DFT results

r2SCAN meta-GGA run on low quartz (SiO₂), C_O center, charge +2, atom: O with 1 C at 1.28 Å and 1 Si at 1.79 Å, 1.2 Å from the defect finished: ground-state partial charge on oxygen from Bader analysis = -1.27 e, Bader charge difference Δq of O (defective minus pristine crystal) = 0.35 e
r²SCAN+rVV10 run on trisilylamine adsorbed on amorphous InGaZnO4 with 6.9 OH per nm², coverage 0.86 per nm², intact (remark: not checked against measurements; one small patch, and a learned potential made the glass; the surface is metastable, as it has a lower form; at best metastable, as a reacted form is lower in r2SCAN+rVV10) finished: adsorbate binding energy Eb (more negative = stronger binding) = -0.88 eV